Simulation summary

Q: What does BEEF-vdW on rev-vdW-DF2 geometries give for an ordered monolayer of the phosphonic acid C12H11O3P (R-PO(OH)2 → RPO3H* + ½ H2, R = biphenyl-4-yl) on adsorbate-free TiN(100) (remark: not checked against measurements; a small difference, which magnifies errors)?
A: The reaction energy per added molecule (on going from 3.20 to 3.74 per nm², negative if favourable) is -3.0 eV and the reaction energy per added molecule (on going from 3.74 to 4.48 per nm², negative if favourable) is -0.7 eV.

Task: estimate the LDA on r2SCAN+rVV10 geometries result for a ferroelectric o-phase (Pca21) Hf0.5Zr0.5O2 (001) layer between two grounded W (110) contacts (8 cation planes thick, ordered alloy, bcc W strained to fit the film, abrupt single-domain model, polarization counted from cubic fluorite, with Ta in place of all the outermost cations and 1/2 O added for each outermost cation at its top interface, at the top electrode) (remark: the same calculation in r2SCAN+rVV10 missed its lab check; includes any change in the interface's bonding).
Answer: change in the electron barrier on polarization switching (pointing away from the electrode minus toward it) 0.68 eV

Task: estimate the harmonic transition-state theory on rev-vdW-DF2 result for the reaction RhCp(CO)2* + O* → Rh(cyclo[CCHCHCHCH])(CO)2* + OH* on Rh(211) (remark: this method missed its lab check on barriers; a bond is so stretched that an adsorbate may be little more than its pieces; the barrier may be far too high, as the path may not begin at the reactant's lowest pose).
Answer: log10 of the forward rate constant in s⁻¹ (200 °C, per site at unit coverages) -1.4, log10 of the forward rate constant in s⁻¹ (300 °C, per site at unit coverages) 1.1 and log10 of the forward rate constant in s⁻¹ (400 °C, per site at unit coverages) 2.9

Q: What does PBE0-D3(BJ) give for the gas-phase reaction SiHMe3 + NH3 → SiMe3(NH2) + H2 (remark: not checked against measurements; the barrier from the reactants' complex may be much higher)?
A: The activation enthalpy at 298 K (one step, from separated reactants) is 161.1 kJ/mol and the activation entropy at 298 K and 1 bar (one step, from separated reactants) is -144 J/(mol K).

Task: estimate the DFT-r2SCAN result for a Zn atom (bonded to 4 O at 1.89 to 2.09 Å) in InGaZnO4 (amorphous, low density, 4.75 g/cm³) (pristine, quenched model 1) (remark: such values missed their lab check; a learned potential made the glass).
Answer: quadrupole coupling C_Q of ⁶⁷Zn 26.1 MHz and field-gradient asymmetry η 0.58

Task: estimate the ωB97M-V//r2SCAN+rVV10 result for the etch reaction 1/2 La2O3(s) + 3 Hacac(g) → La(acac)3(g) + 1.5 H2O(g) of La2O3(s) (space group P-3m1) (remark: only r2SCAN+rVV10 has a lab check's verdict).
Answer: overall reaction energy per atom removed -0.46 eV

Task: estimate the PBE0-D3(BJ) result for the gas-phase reaction SiF3(NEtMe) → SiF2(NEtMe) + F.
Answer: bond dissociation enthalpy at 298 K 650.8 kJ/mol and reaction entropy at 298 K and 1 bar 147 J/(mol K)

Q: What does PBE0-D3(BJ)//ωB97X-D3(BJ) give for the gas-phase dissociative ionization e⁻ + Si(NMe2)2(OMe) → Si(NMe2)2 + OCH3⁺ (rearranged) + 2 e⁻ (remark: not checked against measurements)?
A: The thermochemical threshold energy at 0 K is 10.22 eV.

Task: estimate the RPBE//r2SCAN+rVV10 result for the reaction SiH4(g) → SiH3* + H* (dissociative adsorption; SiH3 goes to the Sb atom and H to the Si atom) at the two atoms of one dimer (bare Si and bare Sb) on clean Si(001)-(2×1) (surface cell area 2.36 nm²) (remark: not checked against measurements).
Answer: adsorption energy before reaction (negative if bound) 0.17 eV and reaction energy (from the separated reactants to the product, at the best site found) -0.31 eV

Task: estimate the r2SCAN on r2SCAN+rVV10 geometries result for a freestanding (001)-oriented antipolar Pbca HfO2 thin film with a thickness of 6 cation layers (Miller indices referred to a 10.0 × 5.2 × 5.0 Å cell, 2 H2O adsorbed per 52 Å² surface cell on each side) (remark: not checked against measurements).
Answer: energy relative to the bulk monoclinic (P21/c) phase and free H2O at 0 K 257.0 meV per cation and energy of the crystal that it was cut from relative to the bulk monoclinic (P21/c) phase 44.1 meV per cation

Task: estimate the r2SCAN-D4//ωB97X-D3(BJ) result for the gas-phase protolysis MoH2Cp2 + HCOOH → MoH2(HCOO)Cp + CpH (remark: the same calculation in ωB97M-V missed its lab check on transition metals' reaction enthalpies; a ground state's spin is unsure).
Answer: reaction enthalpy at 298 K 135.0 kJ/mol

Task: estimate the PBEsol on r2SCAN geometries result for gold interstitial in amorphous W2C (initial guess: largest voids, structure relaxed, mean across sites) (remark: not checked against measurements; a learned potential made the glass; the glass settled further at some sites).
Answer: solution energy (against bulk Au) 1.94 eV

Task: estimate the ωB97X-D3(BJ) result for gaseous AlCl(NEt2)⁻ (singlet, anion of: chloro(diethylamido)aluminium).
Answer: Hirshfeld charge on the Al atom -0.13 e, Hirshfeld charge on the Cl atom -0.41 e and Hirshfeld charge on the diethylamido ligand -0.46 e

Q: What does ωB97M-V/SMD//B3LYP-D4 with 12 explicit outer waters and a learned potential's vibrations give for the aqueous conversion of [Mn(NH2OH)2(H2O)4]²⁺ (octahedral, sextet, ligand bound by 1 O on N and 1 amine N, protonated at O on N and amine N) to [Mn(NH2OH)2(H2O)4]²⁺ (octahedral, sextet, ligand bound by 2 O on N, protonated at amine N ×2) (ligand, in any protonation state: hydroxylamine) (remark: not checked against measurements; unsure by about 10 kJ/mol)?
A: The standard Gibbs energy change at 25 °C is 12.0 kJ/mol.

Q: What does RPBE//r2SCAN+rVV10 give for the reaction O-Ru(C5H5)* + H2O → O-Ru(OH)* + CpH (co-reactant's ligand exchange; following O-H* + RuCp2 → O-Ru(C5H5)* + CpH; the grafted Ru is bonded to one O and one OH of the surface) on α-cristobalite SiO2(101) surface with a single-silanol density of 4.9 nm⁻² (surface cell area 1.63 nm²) (remark: not checked against measurements)?
A: The adsorption energy before reaction (negative if bound) is -0.50 eV, the reaction energy (from the separated reactants to the separated products) is 2.32 eV, the reaction energy (from the separated reactants to the adsorbed products, before desorption) is 0.34 eV and the desorption energy of the gaseous product is 1.98 eV.

Q: What does r2SCAN+rVV10 give for the reaction O-H* + MoO2Cl2 → O-MoO2Cl* + HCl at a full inhibitor layer of butanethiol (bound by BuSH + OH* → C4H9S* + H2O; 3.1 per nm²), less one molecule per cell, on amorphous Ta2O5 surface bearing 4.7 OH groups per nm² (1.27 nm² surface unit cell) (remark: an unconfirmed saddle; one patch of a glass that a learned potential made; the slab has a lower form)?
A: The reacting H-Cl distance at the transition state is 1.51 Å, the reacting Mo-O distance at the transition state is 2.01 Å, the reacting O-H distance at the transition state is 1.26 Å and the reacting Mo-Cl distance at the transition state is 2.96 Å.